Simulation summary

According to HSE06, a dangling-bond center P2O≡In• near the interface between HfO2 and an In-terminated InP(001) substrate (0.9 Å into the InP from interface 2, the lower cation-terminated (001) face of InP against HfO2, total charge +1, reaction: In-H → bare In + H in a nearby bond) (remark: one path at one site in one model; an end point may not be fully relaxed; more than one step, with one saddle converged; not checked against measurements) has a saddle-point energy vs. neutral passivated site plus a hole at E_V of InP of 0.14 eV.